crystal, symmetry, method, result
monoclinic Li3CeBi2Se6, C2/m, r2SCAN, separation of the two highest valence bands in the VBM spin channel 0.96 eV; separation of the valence-band edges of the two spin channels 0.96 eV
trigonal CsLiTcBr6, P312, r2SCAN+rVV10, separation of the two highest valence bands in the VBM spin channel 0.05 eV
triclinic BaTaV2O8, P1, r2SCAN+U, separation of the two highest valence bands in the VBM spin channel 2.50 eV
Cs3Er2NpS6, C2/m, r2SCAN+rVV10, separation of the two highest valence bands in the VBM spin channel 0.00 eV
triclinic Gd4Zr3O12, P-1, r2SCAN, separation of the two highest valence bands in the VBM spin channel 0.03 eV
monoclinic CaMnO2, P21/m, r2SCAN+U, separation of the two highest valence bands in the VBM spin channel 0.01 eV
monoclinic Ca2InMoO6, C2/m, r2SCAN+U, separation of the two highest valence bands in the VBM spin channel 1.55 eV
monoclinic C36H42Cr, C2, r2SCAN+rVV10, separation of the two highest valence bands in the VBM spin channel 0.83 eV; separation of the valence-band edges of the two spin channels 0.19 eV
monoclinic Tl3CeBi2S6, C2/m, r2SCAN+rVV10, separation of the two highest valence bands in the VBM spin channel 1.13 eV; separation of the valence-band edges of the two spin channels 1.11 eV
orthorhombic CsCdCmSe3, Cmcm, r2SCAN+rVV10, separation of the two highest valence bands in the VBM spin channel 0.00 eV
trigonal ordered Rb1.5Na0.5BO3, P-3m1, r2SCAN, separation of the two highest valence bands in the VBM spin channel 0.07 eV
triclinic KCu2TeCl8, P-1, r2SCAN+rVV10, separation of the two highest valence bands in the VBM spin channel 0.29 eV
trigonal RbNaUCl6, P-31c, r2SCAN+U, separation of the two highest valence bands in the VBM spin channel 0.00 eV; separation of the valence-band edges of the two spin channels 1.57 eV
monoclinic NaFeS2, C2/m, r2SCAN+rVV10, separation of the two highest valence bands in the VBM spin channel 0.15 eV
rhombohedral NaAg2PuCl6, R-3, r2SCAN+rVV10, separation of the two highest valence bands in the VBM spin channel 0.15 eV; separation of the valence-band edges of the two spin channels 1.32 eV
triclinic TlUH2Cl8, P-1, r2SCAN+rVV10, separation of the two highest valence bands in the VBM spin channel 0.86 eV; separation of the valence-band edges of the two spin channels 0.86 eV
tetragonal Sr3EuCl8, I4/mmm, r2SCAN+rVV10, separation of the two highest valence bands in the VBM spin channel 0.04 eV
triclinic Pb2V3O9, P1, r2SCAN+U, separation of the two highest valence bands in the VBM spin channel 0.02 eV
tetragonal Rb2NaCmF6, I4/m, r2SCAN, separation of the two highest valence bands in the VBM spin channel 0.00 eV; separation of the valence-band edges of the two spin channels 2.70 eV
monoclinic LiSc2RuO6, P21/c, r2SCAN, separation of the two highest valence bands in the VBM spin channel 0.04 eV
monoclinic Fe(NH3)3F3, P21/c, r2SCAN+U+rVV10, separation of the two highest valence bands in the VBM spin channel 0.04 eV
orthorhombic nickel selenite, Pnma, r2SCAN+U, separation of the two highest valence bands in the VBM spin channel 0.00 eV
orthorhombic Cu4ZnFeGe2S8, Amm2, r2SCAN, separation of the two highest valence bands in the VBM spin channel 0.00 eV
Na7Co2O6, Cc, r2SCAN+U, separation of the two highest valence bands in the VBM spin channel 0.00 eV; separation of the valence-band edges of the two spin channels 0.13 eV
Cr14MoO24, P-1, r2SCAN+U, separation of the two highest valence bands in the VBM spin channel 0.36 eV
monoclinic FeAlBr6, Cm, r2SCAN+U+rVV10, separation of the two highest valence bands in the VBM spin channel 0.00 eV
CsNaHg2F8, P-1, r2SCAN, separation of the two highest valence bands in the VBM spin channel 0.96 eV
orthorhombic Ag2NiScF7, Imm2, r2SCAN+U, separation of the two highest valence bands in the VBM spin channel 0.00 eV
orthorhombic Ra2GdCu2CoO7, Pmmm, r2SCAN+U, separation of the two highest valence bands in the VBM spin channel 0.00 eV
Nb2O2F3, C2/c, r2SCAN, separation of the two highest valence bands in the VBM spin channel 0.00 eV
Nd2CuGe2O8, Cm, r2SCAN, separation of the two highest valence bands in the VBM spin channel 0.19 eV
trigonal AgMgF6, P-31c, r2SCAN, separation of the two highest valence bands in the VBM spin channel 0.41 eV